First-principles data

| Compound | Symmetry | Functional | Result |
|---|---|---|---|
| LaFeCo₃B | #191 | DFT-r2SCAN | states at the Fermi level per eV per atom of its element (La 5d) 0.26; states at the Fermi level per eV per atom of its element (La 4f) 0.089; states at the Fermi level per eV per atom of its element (Fe 3d) 0.37; states at the Fermi level per eV per atom of its element (Co 3d) 1.03; states at the Fermi level per eV per atom of its element (B 2p) 0.20 |
| Ti₃O | #163 | DFT-r2SCAN | states at the Fermi level per eV per atom of its element (Ti 3d) 0.65; states at the Fermi level per eV per atom of its element (O 2p) 0.019 |
| Sr₂Gd₂Ge₂O | #139 | DFT-r2SCAN | states at the Fermi level per eV per atom of its element (Sr 4d) 0.042; states at the Fermi level per eV per atom of its element (Gd 5d) 0.076; states at the Fermi level per eV per atom of its element (Gd 4f) 0.005; states at the Fermi level per eV per atom of its element (Ge 4s) 0.006; states at the Fermi level per eV per atom of its element (Ge 4p) 0.19; states at the Fermi level per eV per atom of its element (O 2p) 0.014 |
| MgFe₂B₄ | #71 | DFT-r2SCAN | states at the Fermi level per eV per atom of its element (Fe 3d) 0.65; states at the Fermi level per eV per atom of its element (B 2p) 0.094 |
| YCoSi₃ | #107 | DFT-r2SCAN | states at the Fermi level per eV per atom of its element (Y 4d) 0.21; states at the Fermi level per eV per atom of its element (Co 3d) 0.40; states at the Fermi level per eV per atom of its element (Si 3p) 0.19 |
| CuAuZn₃ | #11 | DFT-r2SCAN | states at the Fermi level per eV per atom of its element (Cu 3d) 0.060; states at the Fermi level per eV per atom of its element (Au 5d) 0.048; states at the Fermi level per eV per atom of its element (Zn 3d) 0.005 |
| Sc₂Pd₉In | #123 | DFT-r2SCAN | states at the Fermi level per eV per atom of its element (Sc 3d) 0.30; states at the Fermi level per eV per atom of its element (Pd 4d) 0.55; states at the Fermi level per eV per atom of its element (In 5s) 0.084; states at the Fermi level per eV per atom of its element (In 5p) 0.18 |
| La₂MgSi₃ | #69 | DFT-r2SCAN | states at the Fermi level per eV per atom of its element (La 5d) 0.47; states at the Fermi level per eV per atom of its element (La 4f) 0.080; states at the Fermi level per eV per atom of its element (Si 3p) 0.12 |
| PTeO₅ | #62 | DFT-r2SCAN | states at the Fermi level per eV per atom of its element (P 3p) 0.013; states at the Fermi level per eV per atom of its element (Te 5s) 0.20; states at the Fermi level per eV per atom of its element (Te 5p) 0.035; states at the Fermi level per eV per atom of its element (O 2p) 0.061 |
| Sc₃PtGa₂AlGe₂ | #38 | DFT-r2SCAN | states at the Fermi level per eV per atom of its element (Ge 4p) 0.15 |
| Ba4RhSb | C2/c | DFT-r2SCAN | states at the Fermi level per eV per atom of its element (Ba 5d) 0.66; states at the Fermi level per eV per atom of its element (Rh 4d) 0.20; states at the Fermi level per eV per atom of its element (Sb 5s) 0.013; states at the Fermi level per eV per atom of its element (Sb 5p) 0.13 |
| Ca₂Pt₃AgAl₄ | #115 | DFT-r2SCAN | states at the Fermi level per eV per atom of its element (Ca 3d) 0.51; states at the Fermi level per eV per atom of its element (Pt 5d) 0.28; states at the Fermi level per eV per atom of its element (Ag 4d) 0.075; states at the Fermi level per eV per atom of its element (Al 3p) 0.60 |